DFT results

[r²SCAN] Ge3Sb2O9 in P63/m, #176, inner-shell 1s electrons of O atoms, reference: IrO2, in space group 136: binding energy from the valence band top = 529.60 eV, binding energy shift = -0.40 eV, initial state part of the shift = -2.35 eV, screening part of the shift = 1.95 eV
[HSE] Ruddlesden-Popper Sr2SnO4 in I4/mmm, O 1s core level: binding energy from the valence band top = 526.42 eV
[r²SCAN] YPS4 in I41/acd, #142, inner-shell 3d electrons of Y atoms, reference: yttrium, in space group 194: binding energy from the valence band top = 156.82 eV, binding energy shift = 1.02 eV, initial state part of the shift = -0.30 eV, screening part of the shift = 1.32 eV
[HSE] potassium phosphide (K2P3) in Fddd, #70, inner-shell 2p3/2 electrons of K atoms: binding energy from the valence band top = 292.29 eV